TM run on ordered Hf0.6Zr0.4N (Cm), neutral V_Zr defect (site 1 of 2), simulation box of 30 atoms finished: electronic density of states near the Fermi level (within about 0.4 eV) = 0.315 states/eV per atom